## scandium platinum germanide Sc$_4$Pt$_7$Ge$_6$ in Im-3m, No. 229
the RPA on a reaction (on r2SCAN's orbitals, with some energies from r2SCAN) results
remark: from its rivals
exothermicity of N$_2$ uptake (RPA): 3.71 eV per molecule

## TaIr$_2$Zn intermetallic in I4/mmm, No. 139
the RPA on a reaction (on r2SCAN's orbitals) results
exothermicity of N$_2$ uptake (RPA): 2.98 eV per molecule